* Bi2LaSb2(110) surface (Cmcm, No. 63), t_film = 8.8 Å: DFT (r2SCAN) near-Fermi-level density of states (DOS, window half-width ≈ 0.2 eV) 0.569 states/eV per atom
* Ag3Y2Ba, (110) film, ca. 8 Å thick, in the ordered crystal's own setting: DFT-PBEsol near-Fermi-level density of states (DOS, window half-width ≈ 0.2 eV) 1.051 states/eV per atom
* Ga3Nb5, (101) film, ca. 11 Å thick, outermost niobium exchanged for tungsten: DFT-PBEsol near-Fermi-level density of states (DOS, window half-width ≈ 0.2 eV) 0.824 states/eV per atom
* Pd5Se4(010) surface (P21/c, No. 14), t_film = 4.6 Å: HISS near-Fermi-level density of states (DOS, window half-width ≈ 0.2 eV) 0.525 states/eV per atom
* AgCu3 (P4/mmm), (110) surface, 3.8 Å film: hybrid DFT (HSE06) (remark: doubtful) near-Fermi-level density of states (DOS, window half-width ≈ 0.2 eV) 0.208 states/eV per atom
* InCuSc(11-20) surface (P63/mmc, No. 194), t_film = 4.5 Å: DFT (LDA) near-Fermi-level density of states (DOS, window half-width ≈ 0.2 eV) 1.216 states/eV per atom
* TiNb (P4/nmm): DFT (LDA) near-Fermi-level density of states (DOS, window half-width ≈ 0.2 eV) 1.755 states/eV per atom, ⟨vF⟩ 3.174 10⁵ m/s
* PbCa (P4/mmm, No. 123): DFT (LDA) near-Fermi-level density of states (DOS, window half-width ≈ 0.2 eV) 0.397 states/eV per atom
* ZnAgYLa(110) surface (F-43m, No. 216), t_film = 10.3 Å: DFT (r2SCAN) near-Fermi-level density of states (DOS, window half-width ≈ 0.2 eV) 0.822 states/eV per atom
* Cr2GdSi2(100) surface (I4/mmm, No. 139), t_film = 5.7 Å: DFT (r2SCAN) near-Fermi-level density of states (DOS, window half-width ≈ 0.2 eV) 0.733 states/eV per atom, electron spin polarization in an energy window around EF 28.68 %, largest local magnetic moment (spin contribution) 7.014 μB
* Mo4NbTa2Ti(11-20) surface (R-3m, No. 166), t_film = 9.0 Å: hybrid DFT (HSE06) near-Fermi-level density of states (DOS, window half-width ≈ 0.2 eV) 0.661 states/eV per atom
* GaAu2Mn(110) surface (Fm-3m, No. 225), t_film = 4.5 Å: DFT-PBEsol near-Fermi-level density of states (DOS, window half-width ≈ 0.2 eV) 0.465 states/eV per atom, largest local magnetic moment (spin contribution) 4.196 μB
* Cu3CoTi4 (I4mm, No. 107): DFT-PBEsol near-Fermi-level density of states (DOS, window half-width ≈ 0.2 eV) 0.831 states/eV per atom, shear modulus (VRH average) 60.41 GPa, E_Hill 160.0 GPa, elastic stiffness constant C11 247.5 GPa, elastic stiffness constant C12 80.16 GPa, elastic stiffness constant C13 129.4 GPa
* Au3CuIn (Pmmn), (100) surface, 8.3 Å film: hybrid DFT (HSE06) (remark: doubtful) near-Fermi-level density of states (DOS, window half-width ≈ 0.2 eV) 0.271 states/eV per atom
* In3Ti4Hf2(100) surface (C2/m, No. 12), t_film = 20.7 Å: DFT (r2SCAN) near-Fermi-level density of states (DOS, window half-width ≈ 0.2 eV) 0.843 states/eV per atom
* Nb3TiC2P2 (P3m1, No. 156): vdW-DF-cx near-Fermi-level density of states (DOS, window half-width ≈ 0.2 eV) 0.276 states/eV per atom
* NiNb(110) surface (P4/mmm, No. 123), t_film = 3.8 Å: DFT (LDA) near-Fermi-level density of states (DOS, window half-width ≈ 0.2 eV) 1.141 states/eV per atom
* InPt2Y(010) surface (P21/m, No. 11), t_film = 10.9 Å: DFT-PBEsol (remark: doubtful) near-Fermi-level density of states (DOS, window half-width ≈ 0.2 eV) 0.533 states/eV per atom
* TaGeSb(100) surface (P4/nmm, No. 129), t_film = 11.1 Å: HISS+SOC near-Fermi-level density of states (DOS, window half-width ≈ 0.2 eV) 0.367 states/eV per atom
* Pd5V2(100) surface (C2/c, No. 15), t_film = 12.1 Å: hybrid DFT (HSE06) near-Fermi-level density of states (DOS, window half-width ≈ 0.2 eV) 0.373 states/eV per atom, electron spin polarization in an energy window around EF 6.74 %, largest local magnetic moment (spin contribution) 2.220 μB
* Ta4Au, (001) film, about 11 Å thick ({110} on the underlying cubic axes), with Mo for the outermost Ta: BLYP near-Fermi-level density of states (DOS, window half-width ≈ 0.2 eV) 0.882 states/eV per atom
* AuFeSb4 (P2/m, No. 10): MS-PBEl near-Fermi-level density of states (DOS, window half-width ≈ 0.2 eV) 0.402 states/eV per atom
* RhSrGe3(100) surface (I4mm, No. 107), t_film = 4.4 Å: DFT (r2SCAN) near-Fermi-level density of states (DOS, window half-width ≈ 0.2 eV) 0.614 states/eV per atom
* Ir3Ba2O8(110) surface (C2/m, No. 12), t_film = 16.7 Å: DFT-PBEsol near-Fermi-level density of states (DOS, window half-width ≈ 0.2 eV) 0.538 states/eV per atom
* Mg3La4Sc (P4/mmm): hybrid DFT (HSE06) near-Fermi-level density of states (DOS, window half-width ≈ 0.2 eV) 0.850 states/eV per atom
* Pd2MgAs(001) surface (Pnma, No. 62), t_film = 14.0 Å: hybrid DFT (HSE06) near-Fermi-level density of states (DOS, window half-width ≈ 0.2 eV) 0.329 states/eV per atom
* Au2ScSi (Cmcm, No. 63): LDA (VWN) near-Fermi-level density of states (DOS, window half-width ≈ 0.2 eV) 0.408 states/eV per atom
* Pd2PtTe6(10-11) surface (R-3, No. 148), t_film = 11.3 Å: optPBE-vdW near-Fermi-level density of states (DOS, window half-width ≈ 0.2 eV) 0.439 states/eV per atom
* La3Ba (R-3m, No. 166): hybrid DFT (HSE06) near-Fermi-level density of states (DOS, window half-width ≈ 0.2 eV) 1.328 states/eV per atom, ⟨vF⟩ 2.974 10⁵ m/s
* In4AgAu(101) surface (P4/mmm, No. 123), t_film = 7.6 Å: DFT (r2SCAN) near-Fermi-level density of states (DOS, window half-width ≈ 0.2 eV) 0.454 states/eV per atom
* Pt3CoFe4(100) surface (I4/mmm, No. 139), t_film = 7.5 Å: hybrid DFT (HSE06) (remark: doubtful: the cells may be in different spin or electronic states, so their differences needn't come from the stated change) near-Fermi-level density of states (DOS, window half-width ≈ 0.2 eV) 0.273 states/eV per atom, electron spin polarization in an energy window around EF -46.18 %, largest local magnetic moment (spin contribution) 3.528 μB
* Co5MoTi6(001) surface (Immm, No. 71), t_film = 18.8 Å: BEEF-vdW near-Fermi-level density of states (DOS, window half-width ≈ 0.2 eV) 0.777 states/eV per atom, electron spin polarization in an energy window around EF 13.11 %, largest local magnetic moment (spin contribution) 0.740 μB